Formula & Symmetry & Method & Atomic volume [Å³ per atom] \\
\hline
Mg$_{2}$InBi & Pmmn & r²SCAN & 25.1 \\
CoIn & P6/mmm & r²SCAN & 17.7 \\
BaPb$_{5}$HfO$_{8}$ & Immm & r²SCAN & 18.5 \\
ordered Sr$_{2}$Ag$_{3}$Al$_{0.5}$Ga$_{0.5}$Sn$_{4}$ & I$\bar{4}$2m & PET-OMat-S (machine-learned potential) & 26.1 \\